DFT results

## orthorhombic Pbcn HfO₂, clamped to the polar phase's (011) plane at +2% biaxial strain, in its own lowest orientation
r²SCAN+rVV10 results
mean atomic charge of Hf from Bader analysis: 2.74 e
mean atomic charge of O from Bader analysis: -1.37 e

## o-Hf₀.₅Zr₀.₅O₂ (Pca2₁, polar), clamped to the polar phase's (001) plane at -3% biaxial strain, in its own lowest orientation, one quasi-random Hf16Zr16O64 cell
r²SCAN+rVV10 results
mean atomic charge of Hf from Bader analysis: 2.73 e
mean atomic charge of Zr from Bader analysis: 2.69 e
mean atomic charge of O from Bader analysis: -1.35 e

## m-Hf₀.₅Zr₀.₅O₂ (space group P21/c) with uncompensated oxygen vacancies at 1.56% of oxygen sites, clamped to the polar phase's (111) plane at +2% biaxial strain, in its own lowest orientation, one quasi-random Hf16Zr16O63 cell
r²SCAN+rVV10 results
mean atomic charge of Hf from Bader analysis: 2.72 e
mean atomic charge of Zr from Bader analysis: 2.60 e
mean atomic charge of O from Bader analysis: -1.35 e